formula	space group	system	method	shortest oxygen-copper distance [Å]
Cu	Fm-3m, no. 225	interstitial O paired with Cl substituting for Cu, 108-site supercell, 3.02 Å apart, sharing no host neighbours, O beside 6 Cu	r2SCAN	1.92